First-principles data

binary-encounter-Bethe (BEB) theory on Hartree-Fock orbitals with an ωB97M-V threshold gives gaseous TeMeCl (name: chloro(methyl)tellurium) (remark: not checked against measurements) a total electron impact ionisation cross-section at 70 eV of 11.2 Å², a total electron impact ionisation cross-section at 100 eV of 10.5 Å², a total electron impact ionisation cross-section at 200 eV of 7.86 Å², a total electron impact ionisation cross-section at 500 eV of 4.41 Å² and a total electron impact ionisation cross-section at 1000 eV of 2.62 Å².
DFT-HSE06 gives ruthenium substituting for gallium in GaAs (spin magnetic moments of 0 and 1 μB in charge states +1 and 0, respectively) (remark: from an extrapolated curve; such barriers missed their lab check, and real ones can be far lower) an electron capture barrier E_b (classical, CCD, initial charge state q = +1) of 0.47 eV.